First-principles data

When a freestanding (011)-oriented monoclinic ZrO2 (P21/c) thin film with a thickness of 16 cation layers (bare surfaces) is calculated with r2SCAN+rVV10 (remark: not checked against measurements), the effective co-ordination number of cation layer 1, counting inwards from each face and averaging the two is 5.2, the effective co-ordination number of cation layer 2, counting inwards from each face and averaging the two is 6.4, the effective co-ordination number of cation layer 3, counting inwards from each face and averaging the two is 6.8, the effective co-ordination number of cation layer 4, counting inwards from each face and averaging the two is 6.7, the effective co-ordination number of cation layer 5, counting inwards from each face and averaging the two is 6.8 and the effective co-ordination number of cation layer 6, counting inwards from each face and averaging the two is 6.7.

When a free-standing (001) film of 4 cation layers cut from antipolar orthorhombic (Pbca) Hf0.5Zr0.5O2 (indexed on a 10.0 × 5.2 × 5.1 Å cell, Hf and Zr in alternate planes, bare) is calculated with r2SCAN+rVV10 (remark: not checked against measurements), the effective co-ordination number of cation layer 1, counting inwards from each face and averaging the two is 5.0 and the effective co-ordination number of cation layer 2, counting inwards from each face and averaging the two is 6.7.

When a freestanding (-111)-oriented monoclinic HfO2 (P21/c) thin film with a thickness of 3 cation layers (2 F in place of one O, substitution density 4 per 44 Å² on each surface) is calculated with r2SCAN+rVV10 (remark: not checked against measurements), the effective co-ordination number of cation layer 1, counting inwards from each face and averaging the two is 6.6 and the effective co-ordination number of cation layer 2, counting inwards from each face and averaging the two is 6.7.